Calculated properties

crystal & space group & case & functional & remark & result \\
\hline
SbAs (antimony arsenide) & Imm2, #44 & - & PBEsol+D3(BJ) & doubtful & N(E) within ~0.4 eV of E$_{F}$ 0.151 states/eV per atom \\
Ti2FeIr2PdZnGa & #24 & +1.2% uniaxial strain along [100] & GGA-PBEsol & - & N(E) within ~0.4 eV of E$_{F}$ 0.388 states/eV per atom; spin polarization near the Fermi level 12.51 %; largest local magnetic moment (spin contribution) 0.419 μ_B; energy relative to the unstrained structure 1.207 meV/atom; stress along the uniaxial loading direction (positive for tension) 1.877 GPa \\